DFT results

Formula & Symmetry & System & Theory & Remark & ⁹¹Zr quadrupole coupling constant C$_Q$ [MHz] & Electric field gradient asymmetry parameter \\
\hline
monoclinic zirconium dioxide & - & substitutional Ir on the Zr site (Ir$_{Zr}$), charge +2, spin 3/2, about C1 symmetry, nucleus: Zr with 7 O at 2.04 to 2.25 Å, 3.23 Å from the atom with the most spin & HSE & not checked against measurements & 21.4 & 0.68 \\
HZO & Pc, monoclinic & H interstitial defect neighboring substitutional Y on the Zr site (H$_{i}$–Y$_{Zr}$), polar orthorhombic phase, Hf and Zr in alternate (001) planes, charge -1, spin 1/2, about C1 symmetry, nucleus: Zr with 7 O at 2.11 to 2.28 Å and 1 H at 2.50 Å, with the most spin & HSE & not checked against measurements; this charge is never the stable one & 29.4 & 0.17 \\